First-principles data

Calculations on 5 Ti(N(CH3)2)4(g) + 9 SiH2Cl2(g) → Ti5Si3(s) + 6 SiHCl3(g) + 20 CH3NCH2(g) + 16 H2(g) with CCSD(T) with measured sublimation enthalpies and rev-vdW-DF2's formation energy of the solid yield a reaction enthalpy at 298 K of 22.56 eV.
With ωB97M-V with measured sublimation enthalpies, we obtain for the reaction Ru(hfac)2(CO)2(g) + 3/2 CH3OH(g) → Ru(s) + 4 CF3CHO(g) + C2H4(g) + 7/2 CO(g) (hfac: hexafluoroacetylacetonate) (remark: this method missed its lab check) a reaction enthalpy at 298 K of 4.16 eV.
With ωB97M-V with measured sublimation enthalpies, we obtain for the reaction Ir(C2H4)2(acac)(g) → Ir(s) + 2 CH2CO(g) + 2 C2H4(g) + 1/2 C2H2(g) + H2(g) (acac: acetylacetonate) (remark: this method missed its lab check) a reaction enthalpy at 298 K of 3.67 eV.
Calculations on the reaction 2 AlH3(N(CH3)3)(g) + NiCp(NO)(g) → NiAl(s) + AlCp(g) + 2 N(CH3)3(g) + 1/2 H2(g) + NH3(g) + H2O(g) with ωB97M(2) with measured sublimation enthalpies and rev-vdW-DF2's formation energy of the solid (remark: the same calculation in ωB97M-V missed its lab check) yield a reaction enthalpy at 298 K of -3.06 eV.
With ωB97M(2) with measured sublimation enthalpies, we obtain for the reaction NiCp2(g) + 43/2 O3(g) → Ni(s) + 10 CO2(g) + 7/2 H2(g) + 43/2 O2(g) + 3/2 H2O(g) (remark: the same calculation in ωB97M-V missed its lab check) a reaction enthalpy at 298 K of -86.24 eV.
With CCSD(T) with measured sublimation enthalpies and rev-vdW-DF2's formation energy of the solid, we obtain for the process that consumes Ni(CO)4(g) and 2 SiH3Cl(g) to deposit NiSi(s) and evolve SiH2Cl2(g), 4 CO(g) and 2 H2(g) a reaction enthalpy at 298 K of 0.48 eV.
With ωB97M-V with measured sublimation enthalpies, we obtain for the reaction WH2Cp2(g) + 5 HCHO(g) → W(s) + 5 C2H2(g) + 5 CO(g) + 6 H2(g) (remark: this method missed its lab check) a reaction enthalpy at 298 K of 9.34 eV.
With ωB97M-V with measured sublimation enthalpies and rev-vdW-DF2's formation energy of the solid, we obtain for the reaction ScCp2Cl(g) + 10 SiHCl3(g) → ScSi(s) + 6 SiCl4(g) + 3 SiCl2(g) + 5 C2H2(g) + 9/2 H2(g) + HCl(g) (remark: this method missed its lab check) a reaction enthalpy at 298 K of 16.73 eV.
With ωB97M(2) with measured sublimation enthalpies, we obtain for the reaction Rh(CH2CHCH2)3(g) + 3/4 (CH3)3CNH2(g) → Rh(s) + 45/16 CH3C(CH2)CH3(g) + 3/4 HCN(g) (remark: the same calculation in ωB97M-V missed its lab check) a reaction enthalpy at 298 K of -0.85 eV.
Calculations on the reaction Ti(CH3)2Cp2(g) + 16 H2(g) → Ti(s) + 12 CH4(g) with CCSD(T) with measured sublimation enthalpies yield a reaction enthalpy at 298 K of -9.85 eV.
Calculations on the reaction Pt(CH3)2(cod)(g) + 2 HCHO(g) → Pt(s) + 5 C2H2(g) + 2 CO(g) + 6 H2(g) (cod: 1,5-cyclooctadiene) with ωB97M(2) with measured sublimation enthalpies (remark: the same calculation in ωB97M-V missed its lab check) yield a reaction enthalpy at 298 K of 11.05 eV.
Calculations on the reaction 2 Ru(Me-amd)2(CO)2(g) + 3/2 Si2H6(g) → Ru2Si3(s) + 4 CH3NCCH2(g) + 4 HCN(g) + 4 CO(g) + 21/2 H2(g) (Me-amd: N,N'-dimethylacetamidinate) with ωB97M(2) with measured sublimation enthalpies and rev-vdW-DF2's formation energy of the solid (remark: the same calculation in ωB97M-V missed its lab check) yield a reaction enthalpy at 298 K of 11.20 eV.
With ωB97M(2) with measured sublimation enthalpies and rev-vdW-DF2's formation energy of the solid, we obtain for the reaction TiI4(g) + 2 SiH3N(CH3)2(g) → TiSi(s) + SiI4(g) + 2 HN(CH3)2(g) + 2 H2(g) (remark: the same calculation in ωB97M-V missed its lab check) a reaction enthalpy at 298 K of 0.51 eV.
With ωB97M(2) with measured sublimation enthalpies, we obtain for the reaction Co(iPr-amd)2(g) + 6 HCHO(g) → Co(s) + 6 C2H2(g) + 4 HCN(g) + 6 CO(g) + 15 H2(g) (iPr-amd: N,N'-diisopropylacetamidinate) (remark: the same calculation in ωB97M-V missed its lab check) a reaction enthalpy at 298 K of 21.82 eV.
Calculations on the reaction MoH2Cp2(g) + 6 O3(g) → Mo(s) + 8 CO2(g) + 2 CO(g) + 6 H2(g) with ωB97M(2) with measured sublimation enthalpies (remark: the same calculation in ωB97M-V missed its lab check) yield a reaction enthalpy at 298 K of -47.91 eV.
Calculations on the reaction 2 NiCp2(g) + 3 AlI3(g) + 13/2 H2(g) → Ni2Al3(s) + 4 CpH(g) + 9 HI(g) with CCSD(T) with measured sublimation enthalpies and rev-vdW-DF2's formation energy of the solid yield a reaction enthalpy at 298 K of 5.14 eV.
With ωB97M(2) with measured sublimation enthalpies, we obtain for the reaction Cu(acac)2(g) + 2/3 CH3CH(CH3)OH(g) → Cu(s) + 2 CH3C(CH3)O(g) + 2 CH2CO(g) + C2H2(g) + 2/3 H2O(g) (acac: acetylacetonate) (remark: the same calculation in ωB97M-V missed its lab check) a reaction enthalpy at 298 K of 4.18 eV.
Calculations on the reaction CoCp(CO)2(g) + Si2H6(g) → CoSi2(s) + CpH(g) + 2 CO(g) + 5/2 H2(g) with ωB97M(2) with measured sublimation enthalpies and rev-vdW-DF2's formation energy of the solid (remark: the same calculation in ωB97M-V missed its lab check) yield a reaction enthalpy at 298 K of 0.99 eV.
With ωB97M-V with measured sublimation enthalpies and rev-vdW-DF2's formation energy of the solid, we obtain for the overall reaction MoO2Cl2(g) + 5/2 SiH4(g) -> MoSi2(s) + 1/2 SiCl4(g) + 3 H2(g) + 2 H2O(g) (remark: this method missed its lab check) a reaction enthalpy at 298 K of -4.54 eV.
With CCSD(T) with measured sublimation enthalpies and rev-vdW-DF2's formation energy of the solid, we obtain for the reaction Sc(N(CH3)2)3(g) + 3/2 [AlCl3]2(g) + 3 H2(g) → Al3Sc(s) + 3 HCN(g) + 3 CH4(g) + 9 HCl(g) a reaction enthalpy at 298 K of 12.93 eV.
Calculations on the reaction 3 NiCp(NO)(g) + AlCl3(g) → Ni3Al(s) + 6 C2H2(g) + 3 CO(g) + 3/2 N2(g) + 3 HCl(g) with CCSD(T) with measured sublimation enthalpies and rev-vdW-DF2's formation energy of the solid yield a reaction enthalpy at 298 K of 7.66 eV.
Calculations on the reaction Ni(iPr-amd)2(g) + 5 Al(CH3CH(CH2)CH3)3(g) → NiAl3(s) + 2 Al(CH3CH(CH2)CH3)2(iPr-amd)(g) + 11 CH3C(CH2)CH3(g) + 11/2 H2(g) (iPr-amd: N,N'-diisopropylacetamidinate) with ωB97M-V with measured sublimation enthalpies and rev-vdW-DF2's formation energy of the solid (remark: this method missed its lab check) yield a reaction enthalpy at 298 K of 1.32 eV.
With ωB97M-V with measured sublimation enthalpies and rev-vdW-DF2's formation energy of the solid, we obtain for the overall deposition reaction IrF6(g) + 1/2 Si3H8(g) → IrSi(s) + 1/2 SiF4(g) + 4 HF(g) (remark: this method missed its lab check) a reaction enthalpy at 298 K of -11.81 eV.
Calculations on the reaction Cu(hfac)(vtms)(g) + 2 Al(CH3)3(g) → CuAl(s) + Al(hfac)(CH3)2(g) + vtms(g) + 1/2 CH3CCH(g) + 5/2 CH4(g) (hfac: hexafluoroacetylacetonate, vtms: vinyltrimethylsilane, SiC5H12) with ωB97M-V with measured sublimation enthalpies and rev-vdW-DF2's formation energy of the solid (remark: this method missed its lab check) yield a reaction enthalpy at 298 K of -2.54 eV.
With CCSD(T) with measured sublimation enthalpies and rev-vdW-DF2's formation energy of the solid, we obtain for the overall reaction Ta(CH3O)5(g) + (9/2) Al(CH3)3(g) = Al3Ta(s) + (3/2) Al(CH3O)(CH3)2(g) + (7/2) CO(g) + (21/2) CH4(g) a reaction enthalpy at 298 K of -1.46 eV.
Calculations on WCl5(g) + 9/4 Si2H6(g) → WSi2(s) + 5/2 SiCl2(g) + 27/4 H2(g) with CCSD(T) with measured sublimation enthalpies and rev-vdW-DF2's formation energy of the solid yield a reaction enthalpy at 298 K of -2.08 eV.